compound; space group; theory; bulk modulus B0 [GPa]
KAuTe; P63/mmc; DFT (PBEsol); 32
monoclinic Ba5RaAs3I3; Cm; PET-MAD-S 1.6 (machine-learned potential); 25